{"formula": "Ga6AsP3N2", "sg": "P1", "xc": "DFT-PBEsol", "density [g/cm³]": 5.002, "mean distance to the nearest neighbour [Å]": 2.103, "lattice constant a [Å]": 5.943, "lattice constant b [Å]": 6.275, "lattice constant c [Å]": 6.304, "mean distance from P to its 4 nearest neighbours [Å]": 2.354}